DFT-r2SCAN gives the (001) surface of HP2O3 (space group P1) a surface energy γ of 0.0 J/m^2.
DFT-r2SCAN predicts that the (0001) surface of V2Ta3B12 (space group P6/mmm) has a WF of 6.4 eV.